{"compound": "ordered ScTa0.75Nb0.25O4", "space_group": "C2", "method": "r²SCAN", "remark": "doubtful", "direction-averaged hole mass mh (harmonic mean) [mₑ]": 2.552}